ScRuNiSi2 (space group I-4m2), (100) surface, 7.7 Å film
functional: HSE12s
density of states within about 0.2 eV of the Fermi level: 0.435 states/eV per atom

L12 Pd3Cu
functional: PBEsol
density of states within about 0.2 eV of the Fermi level: 0.985 states/eV per atom
shear modulus (Hill average): 64.77 GPa
Young's modulus (Hill average): 175.0 GPa
elastic constant C11: 248.5 GPa
elastic constant C12: 169.7 GPa
elastic constant C44: 90.30 GPa

BeZn3Se4 (space group P-43m), Sb substituting for Zn, 1 in 12
functional: HSE06
remark: doubtful
computed widest gap near the Fermi level: 1.052 eV

Ba2SrTeO6 (space group R-3, no. 148), Ag_Sr defect, 1 in every 4 substituted
functional: HSE06
computed widest gap near the Fermi level: 3.366 eV
net spin moment of the cell: 1 μB
largest spin moment on one atom: 0.412 μB

K2NiF4-type potassium tetrafluorocobaltate(II), (001) face, 6.5 Å slab
functional: HSE06
largest spin moment on one atom: 2.766 μB

ZrSnO4 (space group Pmma, no. 51)
functional: r2SCAN
computed band gap: 2.5 eV

Co3Ni (space group P-6m2, no. 187)
functional: HSE06
computed band gap: 0.0 eV

Li2HgBr4 (space group P-42m, no. 111), Sb_Hg defect, 1 in every 4 substituted
functional: HSE06
computed widest gap near the Fermi level: 2.276 eV
computed gap between filled and empty levels: 0.511 eV
net spin moment of the cell: 1 μB
largest spin moment on one atom: 0.554 μB

ordered HfSe1.2Te0.8 (space group Cm, no. 8), atomically thin sheet, 1-layer-thick film
functional: HSE12s
computed smallest direct gap: 0.513 eV

Ni4Al, thin (001)-oriented layer, film thickness ~7 Å
functional: HSE06
computed band gap: 0.0 eV

Ca4MgAu (space group F-43m), Ag substituting for Mg, 1 in 4
functional: HSE12
density of states within about 0.4 eV of the Fermi level: 0.640 states/eV per atom

ordered Cs0.4Li0.6At (space group C2/m, no. 12), (010) face, 4.8 Å slab
functional: TASK
ionization potential: 6.2 eV

Y2HfGa2, thin (100)-oriented layer, film thickness ~14 Å, plane indexed on the ordered lattice, Pb replacing the outermost Ga atoms
functional: PBEsol
mean distance to the nearest neighbour: 2.830 Å
height between the outermost atoms: 13.61 Å
distance from a replaced site to the nearest atom of the rest of the film: 2.899 Å

zirconium tungstate (ZrW2O8) (space group C2/m, no. 12)
functional: HSE06
median energy of the optical transitions: 8.376 eV

Ru2RhNi2Al5 (space group P4mm)
functional: PBEsol
density of states within about 0.2 eV of the Fermi level: 0.471 states/eV per atom
shear modulus (Hill average): 107.8 GPa
Young's modulus (Hill average): 273.4 GPa
elastic constant C11: 302.8 GPa
elastic constant C12: 151.2 GPa
elastic constant C13: 130.7 GPa

Mg3La3AuIn2 (space group P31m, no. 157), Al_In defect, 1 in every 12 substituted
functional: HSE06
density of states within about 0.4 eV of the Fermi level: 0.689 states/eV per atom